α-quartz SiO2, defect pair of a H interstitial defect and substitutional F on the O site, charge +1, spin 1/2, about C1 symmetry, nucleus: F with 2 Si at 1.73 to 1.79 Å, part of the defect, 3.77 Å from the atom with the most spin; r2SCAN on HSE06 geometries (remark: this charge is never the stable one); net spin on the atom (in its Voronoi cell): 0.000 electrons
4H-SiC, Ni interstitial defect, 4H polytype, charge +2, spin 1, about C3v symmetry, nucleus: C with 4 Si at 1.91 to 1.98 Å and 1 Ni at 2.09 Å, 2.09 Å from the atom with the most spin, mean of 3 alike; r2SCAN on HSE06 geometries; net spin on the atom (in its Voronoi cell): 0.058 electrons
baddeleyite-type HfO2, defect pair of substitutional F on the O site and substitutional C on the O site, charge +2, spin 1/2, on the O site with 3 Hf at a mean 2.08 Å and the O site with 3 Hf at a mean 2.08 Å, about C1 symmetry, nucleus: C with 1 O at 1.45 Å and 2 Hf at 2.18 to 2.20 Å, part of the defect and with the most spin; r2SCAN on HSE06 geometries; net spin on the atom (in its Voronoi cell): 0.722 electrons
monoclinic Ga1 In1 O4 Zn1 (#10), substitutional Ir on the Ga site, Ga and Zn ordered in rows, charge +1, spin 1/2, about Cs symmetry, nucleus: Ir with 5 O at 1.89 to 2.06 Å, part of the defect and with the most spin; DD-PBE0 on HSE06 geometries; net spin on the atom (in its Voronoi cell): 0.654 electrons